DFT results

KScMo2O8 (P-3m1), (10-10) surface, ending in O (out of MoO2) over MoO (out of MoO2) and 2 O, from the bulk band edges
functional: HSE
EA: 5.05 eV

NbRuP (No. 62), Bi at infinite dilution
functional: r²SCAN
remark: it replaces P; with a chemical potential of -2.17 eV for the replaced atom
dissolution energy from the elemental solute: 2.79 eV

ErCd3(110) surface (No. 63), Cd termination above Cd and Cd
functional: r²SCAN
direction-averaged surface stress (tensile positive): 0.7 N/m

SiSe2 (silicon diselenide) (No. 14), arsenic-for-silicon substitution (As_Si), 4e Wyckoff site, (x, y, z) = (0.36, 0.2, 0.36)
functional: r2SCAN+rVV10 with HSE06 band edges
(0/+1) CTL above the VBM: 1.11 eV
(0/+1) CTL below the CBM: 2.13 eV
(−1/0) CTL above the VBM: 1.62 eV
(−1/0) CTL below the CBM: 1.62 eV